DFT results

HSE06 run on AlIn₃NP₃ (Cm, monoclinic), +3.6% shear deformation between [100] and [010] finished: computed direct gap Eg,dir = 0.480 eV
PBE0+SOC run on ordered In₀.₂₅Ga₀.₅Al₀.₂₅Sb₀.₅As₀.₅ (Cm, monoclinic) finished: computed direct gap Eg,dir = 1.329 eV